DFT results

Calculations on the rhombohedral B2PSb(11-20) surface (R3m, #160) (5.2 Å film) with LAK (remark: doubtful: it includes the strain energy of another functional's geometry) yield a surface energy of 1.2 J/m².
With PBEsol+U, we obtain for trigonal ordered ZnS0.25Se0.75 (P3m1, #156) a calculated widest gap near the Fermi level of 1.668 eV and a calculated gap between filled and empty levels of 1.668 eV.
Calculations on trigonal Co3Ir5Ru4 (P3m1, #156) with AM05 (remark: doubtful: it includes the strain energy of another functional's geometry) yield an energy of formation of 0.1 eV per atom.
With DFT-HSE06, we obtain for tetragonal CdLiAgSiSe4 (I-4, #82) an onset of strong absorption (10 per μm) of 3.401 eV, a reflectance at 589 nm of 18.46 %, a refractive index at 589 nm of 2.506, an extinction coefficient at 589 nm of 0.001, a refractive index at 193 nm of 2.211 and an extinction coefficient at 193 nm of 1.277.
With r²SCAN+D3(BJ), we obtain for a neutral vacancy on the Te sublattice (6-fold site) in rhombohedral BiSb2Te4 (R-3m, #166) (28-atom cell) a density of states within about 0.4 eV of the Fermi level of 0.174 states/eV per atom.
Calculations on the rhombohedral Ga2Zn2SrBa2(11-20) surface (R-3m, #166) (6.7 Å film) with DFT-PBEsol yield a surface energy of 0.7 J/m².
Calculations on a neutral Pd-on-Sn antisite (site 3 of 3) in Sr2Pd3InSn4 (P-4m2) (30-atom cell, from the pure elements) with SevenNet-l3i5 (machine-learned potential) yield a defect formation energy of 0.2 eV.
Calculations on a neutral vacancy on the S sublattice (site 1 of 4) in orthorhombic WNb2TaS8 (Imm2, #44) (24-atom cell, from the pure elements) with optB88-vdW (remark: doubtful: it includes the strain energy of another functional's geometry) yield a defect formation energy of 3.7 eV.
Calculations on a neutral Ca-on-Co antisite in CaCoAsO4F (C2/c) (32-atom cell) with PBEsol+U yield a net spin moment of the cell of 9 μB and a largest spin moment on one atom of 2.750 μB.
Calculations on the (11-20) surface of LaAuAs (P3m1) (8.8 Å film) with MS-PBEl yield a calculated band gap of 0.0 eV.
Calculations on the monoclinic Mo4W5(100) surface (C2/m, #12) (9.4 Å film) with DFT-HSE06 yield a density of states within about 0.2 eV of the Fermi level of 0.822 states/eV per atom.
With DFT-HSE06, we obtain for the tetragonal PdMoHf4(110) surface (P4/mmm, #123) (7.0 Å film) a work function of 4.2 eV.
With DFT-HSE06, we obtain for the trigonal Mg2CaAsSb(11-20) surface (P3m1, #156) (6.7 Å film) a calculated smallest direct gap of 1.500 eV.
With DFT-HSE06, we obtain for the (100) surface of CsCl2 (I4/mmm) (9.4 Å film) an ionization potential of 6.5 eV.
Calculations on tetragonal SnGa2CdAs4 (I-42m, #121) with DFT-r2SCAN yield a lattice constant a of 5.876 Å and a lattice constant c of 11.78 Å.
With DFT (LDA), we obtain for vanadium at the Ti position in hexagonal Al2Ti (P63/mmc, #194) (1 in 12) (remark: doubtful: it includes the strain energy of another functional's geometry) a substitution energy of 1.0 eV.
Calculations on W at the Mo position (8-fold site) in monoclinic Ru7Mo3Nb4 (P2/m, #10) (1 in 6) with r²SCAN+SOC yield a density of states within about 0.4 eV of the Fermi level of 0.614 states/eV per atom.
With SCAN, we obtain for a neutral vacancy on the Cd sublattice (site 1 of 3) in monoclinic Cd3LiCsO4 (Cm, #8) (27-atom cell, from the pure elements) (remark: doubtful: it includes the strain energy of another functional's geometry) a defect formation energy of 4.7 eV.
Calculations on the rhombohedral Cu4Ag2Ni(11-20) surface (R3m, #160) (6.6 Å film) with MACE-MPA-0 (machine-learned potential) yield a surface energy of 1.1 J/m².
Calculations on Bi substituting for S in SnS2 (C2/m) (1 in 24) with r²SCAN+D3(BJ) yield a net spin moment of the cell of 1 μB and a largest spin moment on one atom of 0.435 μB.
With PBEsol+DMFT, we obtain for the monoclinic Cr2Sc2CSi2(100) surface (C2/m, #12) (4.2 Å film) a largest lasting moment of a d shell in the paramagnet of 3.611 μB and a largest instantaneous moment of a d shell of 3.823 μB.
Calculations on the orthorhombic PdCs2Te2(100) surface (Immm, #71) (8.1 Å film) with rMS-RPBEl (remark: doubtful: it includes the strain energy of another functional's geometry) yield a surface energy of 0.3 J/m².
With DFT-PBEsol, we obtain for orthorhombic NiHfSi3 (Cmmm, #65) an elastic Debye temperature of 488.8 K.
Calculations on the tetragonal AlNaSe2(110) surface (I-42d, #122) (11.7 Å film) with DFT-HSE06 yield a surface energy of 0.4 J/m².